Simulation summary

| Formula | System | Theory | Remark | Average ICOHP of the intact O–Sr back bonds before surface modification (lifted surface O bonded to 1 added H) [eV] | Average ICOHP of the intact O–Sr back bonds after modification for a lifted surface O atom bonded to 1 added H [eV] |
|---|---|---|---|---|---|
| reconstructed hydroxylated tetragonal SrTiO$_{3}$(001) with SrO termination, μ2-OH bridging two Sr plus lattice OH, after adsorption of 5.0 HF/nm² | 1.21 nm² surface cell | r²SCAN+rVV10 | a rebuilt layer, which a real surface needn't reach; from a provisional projection | -0.95 | -0.73 |